lithium fluoride in P4/mmm, tetragonal by r²SCAN -> formation energy -3.1 eV/atom; vs expt.: LiF (Fm-3m): formation enthalpy = -613.4 kJ/mol, or -3.179 eV/atom (298 K)
LiFeSe₂ in I-42d, tetragonal by r²SCAN -> formation energy -0.8 eV/atom
LiCl₃ in C2/m, monoclinic by r²SCAN+rVV10 -> formation energy -1.1 eV/atom
YNiP in P6₃/mmc, hexagonal by r²SCAN -> formation energy -1.3 eV/atom
Ra₂BiSbO₆ in Fm-3m, cubic by HSE06 -> formation energy -2.0 eV/atom
TlNbCl₆ in C2/c, monoclinic by r²SCAN+rVV10 -> formation energy -1.5 eV/atom
ordered GeBr₀.₅Cl₁.₅ in P2₁, monoclinic by optB88-vdW -> formation energy -0.9 eV/atom
sodium thioantimonite in R3m, rhombohedral by r²SCAN+rVV10 -> formation energy -1.0 eV/atom